First-principles data

[an independent-particle absorption spectrum (r²SCAN+U)] alpha-CuI₂O₆: theoretical maximum solar cell efficiency for a film 100 nm thick = 9.2 %
[an independent-particle absorption spectrum (r²SCAN+U)] delafossite CuFeO2 in R-3m: theoretical maximum solar cell efficiency for a film 100 nm thick = 20.8 %